{"compound": "SnSi3(11-20) slab", "space_group": "#156", "system": "H-passivated thin film, t = 6.1 Å", "method": "HSE03", "electron affinity [eV]": 2.94}
{"compound": "Y2TeO6", "space_group": "#148", "method": "HSE06@PBE", "calculated band-gap energy [eV]": 4.98}